Computed values

[r2SCAN+rVV10] free-standing (112) slab of tetragonal (P42/nmc) ZrO2 with 6 cation layers, pristine surface, fixed symmetry, indexed using lattice parameters 3.6, 3.6 and 5.2 Å (remark: not checked against measurements; keeps its phase only while its symmetry is held): average bond length in cation layer 1 from the surface (averaged over both surfaces) = 2.081 angstrom, average bond length in cation layer 2 from the surface (averaged over both surfaces) = 2.174 angstrom, average bond length in cation layer 3 from the surface (averaged over both surfaces) = 2.168 angstrom
[r2SCAN+rVV10] substrate-free HfO2 film with a thickness of 8 cation layers, cut parallel to the (111) plane of the polar Pca21 crystal, c as polar axis, positive polar surface functionalized with OH⁻ and negative one with H⁺, areal density 1 per 45 Å² each (remark: not checked against measurements): average bond distance in metal layer 1 counting from the positively polarised surface = 2.135 angstrom, average bond distance in metal layer 2 counting from the positively polarised surface = 2.131 angstrom, average bond distance in metal layer 3 counting from the positively polarised surface = 2.132 angstrom, average bond distance in metal layer 4 counting from the positively polarised surface = 2.131 angstrom, average bond distance in metal layer 5 counting from the positively polarised surface = 2.131 angstrom, average bond distance in metal layer 6 counting from the positively polarised surface = 2.131 angstrom